## the reaction COH* → OH* + C* on Si-terminated tetragonal MoSi2(112)
harmonic transition-state theory on r²SCAN+rVV10//rev-vdW-DF2 results
remark: the same calculation in rev-vdW-DF2 missed its lab check on barriers; the surface itself rearranges
common logarithm of the rate constant of the back reaction in s⁻¹ per site, at 300 °C and unit coverages: -7.1

## dissociation of adsorbed HCl into adsorbed Cl and H on Mo(110) with 5.3 preadsorbed C atoms per nm², slab area 1.12 × 10⁻¹⁴ cm² per cell
harmonic transition-state theory on RPBE//rev-vdW-DF2 results
remark: the surface itself rearranges; the layer rearranges into a lower form than its reference; the layer has a lower arrangement that the search missed; the saddle is mainly another motion than the bond's breaking
common logarithm of the rate constant of the back reaction in s⁻¹ per site, at 300 °C and unit coverages: -7.5

## reaction TiCpCl2* → TiCl2* + (Cp)* on Si-terminated C49-TiSi2(021) (axes a < c < b)
harmonic transition-state theory on r²SCAN+rVV10//rev-vdW-DF2 results
remark: the same calculation in rev-vdW-DF2 missed its lab check on barriers; a much lower path may exist; DFT didn't follow the whole path
common logarithm of the rate constant of the back reaction in s⁻¹ per site, at 300 °C and unit coverages: 6.7

## Ru(CH₂C(CH)CH₂)(CO)₃(ads) → Ru(CO)₃(ads) + CH₂C(CH)CH₂(ads) on Ru(101̄1)
harmonic transition-state theory on RPBE//rev-vdW-DF2 results
remark: a ligand is bound by another atom than usual; only an estimate, as no saddle converged
common logarithm of the rate constant of the back reaction in s⁻¹ per site, at 300 °C and unit coverages: 9.6

## OH(a) → H(a) + O(a) on the (111) face of rhodium precovered with oxygen at 9.9 atoms/nm², slab area 1.01 × 10⁻¹⁴ cm² per cell
harmonic transition-state theory on rev-vdW-DF2 results
remark: this method missed its lab check on clean surfaces' barriers; the layer rearranges into a higher form than its reference, and a lower one may exist; the search may have missed a lower arrangement of the layer; the products may have a lower form, or attract
common logarithm of the rate constant of the back reaction in s⁻¹ per site, at 300 °C and unit coverages: 8.8

## the reaction Mo(NH)Cl4* + H* → Mo(NH)Cl3* + HCl* on Mo/N-terminated β-Mo2N(001)
harmonic transition-state theory on RPBE//rev-vdW-DF2 results
remark: the program warned about an electronic state; close to its periodic image, so may depend on the cell's size; only an estimate, as no saddle converged
common logarithm of the rate constant of the back reaction in s⁻¹ per site, at 300 °C and unit coverages: -2.3

## scission of surface-bound CH₂CCHCCH into surface-bound CH₂CCHC and CH on the Al termination of θ-CuAl₂(001)
harmonic transition-state theory on rev-vdW-DF2 results
remark: this method missed its lab check on barriers; the surface itself rearranges
common logarithm of the rate constant of the back reaction in s⁻¹ per site, at 300 °C and unit coverages: 0.4